DFT results

- 3C-SiC (F-43m), Rh on Si's site, 3C polytype, charge -1, spin 1, about Cs symmetry, nucleus: C with 3 Si at 1.84 to 1.87 Å and 1 Rh at 2.02 Å, 2.02 Å from the atom with the most spin, mean of 2 alike: HSE (remark: the ground state is unsure) principal ¹³C hyperfine value (smallest in size) -0.85 MHz, principal ¹³C hyperfine value (middle in size) -3.44 MHz, principal ¹³C hyperfine value (largest in size) 11.6 MHz, core-polarization part of the isotropic ¹³C hyperfine coupling -5.34 MHz